HfO₂ (hafnia) (space group Pca2₁), zirconium–silicon defect pair (ZrHf–SiHf), C1-symmetric defect with net charge 0 by HSE06 at r2SCAN's lattice => mean distance from Si to 2 O neighbours (for the defect's Si) 1.747 Å